{"compound": "Sr2CeS4", "space_group": "Pbam", "method": "r2SCAN+rVV10", "ΔE(VB1–VB2) [eV]": 0.00}
{"compound": "Sn2O(CO3)", "space_group": "P212121", "method": "DFT (r2SCAN)", "CBM effective mass [m0]": 1.40}
{"compound": "CrN2", "space_group": "P63/mmc", "method": "DFT (r2SCAN)", "CBM effective mass [m0]": 1.60}
{"compound": "Cs3IF2", "space_group": "Immm", "method": "r2SCAN+rVV10", "computed E_g (direct) [eV]": 4.69, "computed electronic band gap E_g with SOC included [eV]": 4.42}